According to r²SCAN+rVV10, the band of the rock of CH3 bonded to N (the 4th highest in wavenumber of 4 such; 3 modes per cell) at the reacting site after the step Hf-O-H* + SiH(NMe2)3 → Hf-O-SiH(NMe2)2* + HNMe2 (earlier: HfCl4 binds at O-H and loses Cl as HCl, then H2O replaces the grafted group's Cl with OH, releasing HCl (three times)) on α-cristobalite SiO2(101) with a single-silanol density of 4.9 nm⁻² (computational cell 1.6 nm² in area) (remark: such values missed their lab check in r2SCAN+rVV10; the product may have lower forms) has a lowest harmonic frequency in the band of 1091 1/cm and a highest harmonic normal-mode frequency within the band of 1119 1/cm.